Simulation summary

crystal  symmetry  system  method  remark  highest-frequency Γ mode without LO–TO splitting [cm^-1]
NiSe  R-3m  on the lattice of NiTe  BEEF-vdW  without LO-TO splitting  261
Co3Al2Ge2  Immm  -  r2SCAN meta-GGA  without LO-TO splitting  390